{"compound": "Bi3PS4Y4", "space_group": "I-42m, #121", "method": "PET-OMat-S (machine-learned potential)", "heat of formation [eV atom⁻¹]": -1.29}
{"compound": "PtSe2", "space_group": "Pa-3", "method": "MACE-MPA-0 (machine-learned potential)", "heat of formation [eV atom⁻¹]": -0.22}
{"compound": "BaCa3H4Mg4P4", "space_group": "I4mm, #107", "method": "HSE06", "heat of formation [eV atom⁻¹]": -0.84}
{"compound": "MoTa2W2", "space_group": "R-3m, #166", "method": "HSE06", "remark": "doubtful: it includes the strain energy of another functional's geometry", "heat of formation [eV atom⁻¹]": -0.08}